Simulation summary

compound; space group; system; theory; remark; specific surface energy [J/m²]
B₂O₄Pb; #161; (011̄2)-oriented surface; r²SCAN; -; 0.26
Ca₅Ge₃Y; #44; (031)-oriented surface; PBEsol; -; 0.61
MgTiV2O8; C2/m; (001) surface; r²SCAN; -; 0.78
Hf₂LuN₃O; #63; (001)-oriented surface; r²SCAN; may be polar; 1.81
Ga₇Li₃N₈; #26; (010)-oriented surface; r²SCAN; may be polar; 1.60
Fe9Ga; P4/m; (001) surface; r²SCAN; -; 2.26
ZrTaRu2; P4/mmm; (311) surface; r²SCAN; -; 2.21
FeCoAl2; I4/mmm; (111) surface; r²SCAN; -; 2.43
O₇P₂Th; #19; (010)-oriented surface; r²SCAN; -; 0.61
Tc₃W; #194; (112̄0)-oriented surface; r²SCAN; -; 2.59
chalcopyrite MgP₂Sn; -; (103)-oriented surface; r²SCAN; -; 0.86
In₈NiSe₆; #58; (111)-oriented surface, no spin; r²SCAN+rVV10; -; 0.52